formula & system & theory & remark & result \\
\hline
H-terminated Si(111) (one H per surface Si atom) & etch step (*Si)3Si(CH3) + HCl(g) → (*Si)2SiCl(CH3) + *SiH (HCl breaking the Si-Si back bond), periodic slab with a lateral area of 1.15 nm² & HSE06-D3(BJ)//r2SCAN+rVV10 & its k-points omit Γ, so the gap may be too wide & theoretical gap of the thin slab with its surface states (before the step) 1.85 eV; highest occupied level of the slab (before the step, relative to vacuum) -5.12 eV; lowest unoccupied level of the slab (before the step, relative to vacuum) -3.27 eV; theoretical gap of the thin slab with its surface states (at the transition state) 1.87 eV; theoretical gap of the thin slab with its surface states (with the products adsorbed) 1.91 eV \\
α-cristobalite SiO2(101) with 4.9 single silanols per nm² & etch step (*O)Si(CH3)3 + HF(g) + H2O(g) → *OH + H2O(g) + SiF(CH3)3(g) (HF breaking the last Si-O back bond, with H2O as the proton's relay), 1.63 nm² cell & HSE06-D3(BJ)//r2SCAN+rVV10 & - & theoretical gap of the thin slab with its surface states (before the step) 6.76 eV; highest occupied level of the slab (before the step, relative to vacuum) -7.98 eV; lowest unoccupied level of the slab (before the step, relative to vacuum) -1.21 eV; theoretical gap of the thin slab with its surface states (at the transition state) 5.45 eV; theoretical gap of the thin slab with its surface states (after the step, with any gaseous product gone) 7.76 eV; highest occupied level of the slab (after the step, with any gaseous product gone, relative to vacuum) -9.22 eV \\